DFT results

At the r2SCAN+rVV10 level, a shorted capacitor of tetragonal (P4mm) PbTiO3 (001) between Pt(001) electrodes (13 cation planes thick, ending in TiO2, fcc Pt strained to fit the film, abrupt single-domain model, planes counted from the interface that the polarization points away from) (remark: not checked against measurements) shows an out-of-plane polar cation-anion offset in cation plane 13 of 0.38 Å.
According to r2SCAN+rVV10, a short-circuited capacitor of tetragonal P4mm BaTiO3(001) with Rh-terminated RhAl(001) electrodes (16 cation planes thick, ending in TiO2 below and BaO above, CsCl-type RhAl strained to fit the film, abrupt single-domain model, polarized toward the top interface, reached by spontaneous reversal from the opposite polarity, planes counted from the interface that the polarization points away from) (remark: not checked against measurements; the electrode is strained by up to 5.7%) has an out-of-plane polar cation-anion offset in cation plane 13 of 0.14 Å, an out-of-plane polar cation-anion offset in cation plane 14 of 0.14 Å, an out-of-plane polar cation-anion offset in cation plane 15 of 0.14 Å and an out-of-plane polar cation-anion offset in cation plane 16 of 0.14 Å.